DFT results

According to r²SCAN+rVV10//rev-vdW-DF2, the reaction CHCN* → CH* + CN* on W(110) (remark: not checked against measurements) has a reaction energy E_rxn, non-interacting separate adsorbates of -1.48 eV.
According to r²SCAN+rVV10//rev-vdW-DF2, the elementary step CH₃NH* → CH₃* + NH* on HfN(100) with mixed Hf/N termination (remark: not checked against measurements; the program warned about an electronic state) has a reaction energy E_rxn, non-interacting separate adsorbates of -0.32 eV.
According to RPBE//rev-vdW-DF2, *SiClF₂ → *SiF₂ + *Cl on NiSi₂(111) (Si-terminated) (remark: not checked against measurements) has a reaction energy E_rxn, non-interacting separate adsorbates of 0.21 eV.
According to optB88-vdW//rev-vdW-DF2, the dissociation of adsorbed CO₂ into adsorbed CO and O on Ir(211) (remark: not checked against measurements) has a reaction energy E_rxn, non-interacting separate adsorbates of -1.28 eV.
According to rev-vdW-DF2//r²SCAN+rVV10, the etch step ClF3(g) → Cl (on 3 Ru) + F (on 2 Ru) + 2 F (each on 3 Ru) (ClF3 breaking its Cl-F bond) on bare Ru(0001) (1.01 nm² cell) (remark: not checked against measurements) has a reaction energy referenced to the separated reactants of -9.14 eV.
According to rev-vdW-DF2, the reaction SiClN(CH3)2* → SiN(CH3)2* + Cl* on Si-terminated NbSi2(10-12) (remark: not checked against measurements) has a reaction energy E_rxn, non-interacting separate adsorbates of -0.29 eV.
According to r²SCAN+rVV10//rev-vdW-DF2, the reaction MoCl4* + Si* → MoCl3* + SiCl* on Si-terminated hexagonal MoSi2(10-11) (remark: this method puts whole depositions too far uphill; the surface itself rearranges) has a reaction energy E_rxn, non-interacting separate adsorbates of -0.74 eV.
At the rev-vdW-DF2 level, the elementary step CH₃O* + * → HCHO* + H* on θ-CuAl₂(001) with Al termination (remark: not checked against measurements) shows a reaction energy E_rxn, non-interacting separate adsorbates of 0.16 eV.
At the rev-vdW-DF2 level, the reaction Mo(NH2)(CO)4* → Mo(NH)(CO)4* + H* on Mo/N-terminated β-Mo2N(001) (remark: this method puts whole depositions too far uphill) shows a reaction energy E_rxn, non-interacting separate adsorbates of -0.03 eV.
At the HSE06-D3(BJ)//r²SCAN+rVV10 level, the etch step (*Si)2(*SiBr)SiBr → (*Si)2SiBr2 + *Si (Br moving from its neighbour; once the site has reacted with 1 Br2) on bare Si(100) with tilted surface dimers in a p(2×2) arrangement (1.18 nm² supercell) (remark: not checked against measurements; other bonds change too) shows a reaction energy (to the product, at the best site found) of 2.47 eV.
At the RPBE//rev-vdW-DF2 level, *CH₃F → *CH₃ + *F on RuAl(100) (Al-terminated) (remark: not checked against measurements) shows a reaction energy E_rxn, non-interacting separate adsorbates of -2.79 eV.
According to optB88-vdW//r²SCAN+rVV10, the reaction [C4H9S]* + MoCp2H2 → H* + [C4H9S]MoH(C5H5)2* (MoCp2H2 = bis(cyclopentadienyl)dihydridomolybdenum) at a full inhibitor layer of butanethiol (bound by BuSH → C4H9S* + ½ H2; 5.9 per nm²), less one molecule per cell, on bare molybdenum(110) (surface cell area 1.54 nm²) (remark: not checked against measurements) has a reaction energy from the separated reactants to the adsorbed products of -0.21 eV and a ΔE_rxn (separated reactants → separated products) of 1.77 eV.
According to rev-vdW-DF2//r²SCAN+rVV10, the reaction Hf(NMe2)4 → HfC8H24N4(H)* (in which the surface's O-H bond parts, with what it took from the surface in brackets; Hf(NMe2)4 = tetrakis(dimethylamido)hafnium) at a full inhibitor layer of ethanol (bound by EtOH + OH* → C2H5O* + H2O; 5.9 per nm²), less one molecule per cell, on non-crystalline HfO₂ with 6.7 surface OH groups per square nanometer (surface cell area 1.19 nm²) (remark: not checked against measurements; a product has no bond to the surface, and might desorb; one patch of a glass that a learned potential made) has a reaction energy from the separated reactants to the adsorbed products of -0.05 eV.
According to rev-vdW-DF2, the dissociation of adsorbed CH₂CH to adsorbed C₂H₂ and H on Sc/Si-terminated ScSi(010) (unit cell with c < a < b) (remark: not checked against measurements; the program warned about an electronic state) has a reaction energy E_rxn, non-interacting separate adsorbates of 0.09 eV.
At the rev-vdW-DF2 level, dissociation of adsorbed Ni(CH₃CH(CH₃)NC(CH₂)NCH(CH₃)CH₃) into adsorbed Ni and adsorbed CH₃CH(CH₃)NC(CH₂)NCH(CH₃)CH₃ on Ni/Si-terminated NiSi(111) (remark: this method puts whole depositions too far uphill) shows a reaction energy E_rxn, non-interacting separate adsorbates of -0.05 eV.
According to optB88-vdW//rev-vdW-DF2, the reaction HN(CH3)2* → N(CH3)2* + H* on Si-terminated C49-TiSi2(021) (axes a < c < b) (remark: not checked against measurements) has a reaction energy E_rxn, non-interacting separate adsorbates of -0.51 eV.